When wurtzite GaN alloyed with Ca and Ti at 4.17% and 4.17% of the cation sites, respectively (stress-free, one quasi-random Ga44Ca2Ti2N48 cell) is calculated with hybrid DFT (HSE06) (remark: not checked against measurements), the lattice constant a is 3.214 Å and the lattice constant c is 5.199 Å. We ran DFT (PBEsol) on the band of the O-H stretch of weakly hydrogen-bonded OH bonded to two Al and Hf (2 modes per cell) at the reacting site after the step O-H* + O-HfCl3* → (O)2HfCl2* + HCl (earlier: HfCl4 binds at O-H and loses Cl as HCl) on hydroxylated α-Al2O3(0001), with 15.3 bridging OH per nm² (1.4 nm² cell) (remark: not checked against measurements; the product may have lower forms; rough, from few k-points) and found that its infrared intensity (per cell, summed over both in-plane directions) is 590 km/mol. We ran RPBE on sulfur at the coincidence-lattice interface of molybdenum (110) with the nitrogen-terminated (111) face of TiN (one solute atom per 0.98 nm², matched at 14:13 surface cells, rotated by 0.8°, TiN strained by 0.2% and -2.7%) (remark: not checked against measurements; an idealized interface, with no sites tried inside the TiN) and found that its segregation energy from a substitutional site in bulk Mo (negative if bound) (most stable site) is -0.84 eV. We ran rev-vdW-DF2 on CCHCHCO* on Mo(110) (remark: this method missed its lab check) and found that its formation energy (against CH4(g), H2O(g) and H2(g)) is 2.63 eV.